DFT results

[r2SCAN] rhombohedral CGaTi₂ [R3̄m, #166], (112̄0) facet, 6.1 Å thick: surface energy = 2.5 J/m2
[PBEsol] trigonal O₆OsRuSr [P312, #149], (112̄0) facet, 10.5 Å thick: surface energy = 1.0 J/m2
[PET-MAD-S 1.6 (machine-learned potential)] tetragonal AsLa₂Se [P4/mmm, #123], (110) facet, 6.1 Å thick: surface energy = 0.7 J/m2
[PBEsol] monoclinic Ba₈Pd₂Pt₃ [C2/m, #12], (110) facet, 22.9 Å thick: surface energy = 0.5 J/m2
[PBEsol] orthorhombic BeHgS₂ [Pmn2₁, #31], (100) facet, 7.4 Å thick: surface energy = 0.3 J/m2
[HSE06] tetragonal BiNY₂ [P4/nmm, #129], (100) facet, 6.8 Å thick (remark: doubtful: it includes the strain energy of another functional's geometry): surface energy = 1.1 J/m2
[LDA] YAg2Al [Fm-3m], (110) surface, 9.5 Å film (remark: doubtful: it includes the strain energy of another functional's geometry): surface energy = 1.5 J/m2
[r²SCAN+SOC] cubic LiRuSiTa [F4̄3m, #216], (110) facet, 14.8 Å thick: surface energy = 2.3 J/m2
[PBEsol] tetragonal AuGaZn₂ [P4/mmm, #123], (110) facet, 12.3 Å thick: surface energy = 0.6 J/m2
[SevenNet-l3i5 (machine-learned potential)] trigonal Al₂ScSi₂ [P3̄m1, #164], (0001) facet, 18.5 Å thick: surface energy = 0.9 J/m2
[r²SCAN+rVV10] monoclinic MoV₅ [C2/m, #12], (100) facet, 11.0 Å thick: surface energy = 3.3 J/m2
[PET-MAD-S 1.6 (machine-learned potential)] tetragonal ordered SnS₀.₂Se₀.₈ [I4/mmm, #139], (100) facet, 8.4 Å thick: surface energy = 0.2 J/m2
[PBEsol] rhombohedral Au₃RbSi [R3m, #160], (112̄0) facet, 13.6 Å thick: surface energy = 0.6 J/m2
[BEEF-vdW] rhombohedral HfNb₂Ta₂ [R3̄m, #166], (101̄1) facet, 11.7 Å thick (remark: doubtful: it includes the strain energy of another functional's geometry): surface energy = 2.6 J/m2
[r2SCAN] rhombohedral lithium azide [R3̄m, #166], (112̄0) facet, 4.9 Å thick: surface energy = 0.2 J/m2
[HISS] hexagonal IrMg₃Pt₂Y₃ [P6̄2m, #189], (101̄0) facet, 18.9 Å thick (remark: doubtful: it includes the strain energy of another functional's geometry): surface energy = 1.2 J/m2
[LDA] CaAu3Zn3 [P63/m], (0001) surface, 10.5 Å film (remark: doubtful: it includes the strain energy of another functional's geometry): surface energy = 1.3 J/m2
[MACE-MPA-0 (machine-learned potential)] CaFeCoC2 [I-4m2], (100) surface, 6.8 Å film: surface energy = 1.8 J/m2
[r²SCAN+D3(BJ)] Sc4CN [C2/m], (010) surface, 9.7 Å film: surface energy = 2.2 J/m2
[LDA] tetragonal Mg₅Zn [P4/mmm, #123], (110) facet, 6.7 Å thick (remark: doubtful: it includes the strain energy of another functional's geometry): surface energy = 0.8 J/m2
[HSE06] NiIn2 [Fddd], (010) surface, 4.7 Å film (remark: doubtful: it includes the strain energy of another functional's geometry): surface energy = 0.9 J/m2
[HSE06] Na2InGaSe4 [I-4], (100) surface, 6.7 Å film: surface energy = 0.4 J/m2
[HISS] tetragonal As₂CaY₂ [P4/mbm, #127], (101) facet, 10.5 Å thick (remark: doubtful: it includes the strain energy of another functional's geometry): surface energy = 1.3 J/m2
[r2SCAN] monoclinic AgAuS₂ [C2/m, #12], (010) facet, 7.2 Å thick: surface energy = 1.0 J/m2